| Crystal | Symmetry | Theory | v_L (polycrystal) [km/s] | v_t (polycrystal) [km/s] | Elastic Debye temperature [K] |
|---|---|---|---|---|---|
| monoclinic NaTi₂BrCl₈ | P2₁/m | r2SCAN+U+rVV10, from the elastic constants | 3.28 | 1.82 | 205 |